DFT results

Calculations on CoRh2Se4 in Fd-3m with r²SCAN linear response yield a linear-response magnon bandwidth W of 75 meV, a Weiss temperature from linear-response exchange parameters of -282 K and a magnon velocity from linear response of 37.3 km/s.
Experimentally, ClO4Rb (Pnma) has a formation enthalpy of -104.5 kcal/mol (298 K). Calculations on ClO4Rb in I4_1/amd with PBE0 yield a formation energy from the elements of -0.63 eV atom⁻¹.
With r²SCAN+rVV10, we obtain for NiPtTe3 in R-3m a formation energy from the elements of -0.30 eV atom⁻¹.
With r2SCAN, we obtain for BaCsNb2S6 in P-3m1 a calculated minimum direct energy gap of 0.52 eV.
Calculations on cubic Li2S with PBE yield a net magnetization of 0.00 μB/atom.
Calculations on HgLi4S3 in C2/m with HSE06 yield a calculated energy gap of 3.78 eV.
With r2SCAN, we obtain for Hg3K2S4 in Ibam (remark: the crystal is unstable) an energy release (−ΔE) on reactive uptake of O2 of 4.79 eV per molecule.
Calculations on Cs2VCl4F2 in C2/m with r²SCAN+rVV10 yield a formation energy from the elements of -2.42 eV atom⁻¹.
Calculations on O4RbTl2V in P2_1/m with r²SCAN+rVV10 yield a cell volume per atom of 19.3 Å^3/atom.
With r²SCAN+U, we obtain for Co7Li11Mn2O20 in P-1 a calculated energy gap of 2.00 eV.
Calculations on Sr5Fe6O18 in P-6m2 with r2SCAN yield a calculated minimum direct energy gap of 0.66 eV.
Calculations on Ag4As2Sr in R-3m with r2SCAN yield a net magnetization of 0.00 μB/atom.
Calculations on NiO6Pb2W in Fm-3m with r²SCAN+U yield a D_calc of 9.94 g/cm3 and a formation energy with respect to competing phases of 38 meV atom⁻¹.
Calculations on Pt4Sc4Si7 in I4/mmm with r2SCAN yield a cell volume per atom of 16.1 Å^3/atom.
Calculations on F15V3Zr2 in P2/m with r²SCAN+U yield a net magnetization of 0.00 μB/atom.
Calculations on La4RhCl5 in Immm with r²SCAN+rVV10 yield a formation energy from the elements of -2.10 eV atom⁻¹.